DFT results

- LiCrBr4, sheet: r²SCAN maximum local spin moment 2.960 μB
- zircon-type EuCrO₄ (100), t_film = 10.9 Å: GGA-PBEsol maximum local spin moment 6.399 μB
- Ca₂TeCl₂ (space group P3̄m1), Sb at the Te position (Sb_Te), 1-in-6 replacement: HLE17 maximum local spin moment 0.288 μB
- thortveitite (Sc₂Si₂O₇), Cr at the Si position (Cr_Si), 1-in-8 replacement: HSE (remark: doubtful: two programs disagree under PBEsol) maximum local spin moment 1.655 μB
- CsMg₄As₃ (space group P4/mmm), neutral vacancy on the As sublattice (V_As) (8-fold site), simulation box of 32 atoms: TASK maximum local spin moment 0.017 μB
- CsBeBr3 (space group C2/m), Te substituting for Br (5-fold site), 1 in 24: HSE (remark: doubtful) maximum local spin moment 0.378 μB
- InMnI₃, (110)-cut slab, ~8 Å thick, indexed on the ordered crystal's axes: HSE (remark: not the ground state) maximum local spin moment 4.557 μB
- SrFeRhAs₂ (100) (space group I4̄m2), t_film = 4.0 Å: GGA-PBEsol maximum local spin moment 2.170 μB
- AcCuF₆ (112̄0) (space group R3̄m), t_film = 10.7 Å: vdW-DF2 maximum local spin moment 1.099 μB
- LiFeO₃ (space group R3̄): GGA-PBEsol maximum local spin moment 2.100 μB
- CaMnCl₄, free-standing 2D crystal: r²SCAN maximum local spin moment 4.588 μB
- Cs2LiCrBr6 (space group P-3m1), (10-10) surface, 19.3 Å film: GGA-PBEsol maximum local spin moment 2.741 μB
- Sc₂RuCo (110) (space group P4/mmm), t_film = 4.4 Å: HSE (remark: doubtful: the cells may be in different spin or electronic states, so their differences needn't come from the stated change) maximum local spin moment 1.866 μB
- K2MnCl6 (space group Fm-3m), F substituting for Cl, 1 in 24: r²SCAN (remark: doubtful: two programs disagree under PBEsol) maximum local spin moment 3.061 μB
- Cs₃SO₄F (space group P4̄3m), neutral H interstitial (Hᵢ), simulation box of 36 atoms: DSH (remark: doubtful: differences from other cells or methods may come from unequal k-meshes, smearings or other settings) maximum local spin moment 0.804 μB
- YbFe₂Ge₂ (100) (space group I4/mmm), t_film = 5.8 Å: HSE (remark: doubtful: the result may owe much to the strain of another method's geometry) maximum local spin moment 2.727 μB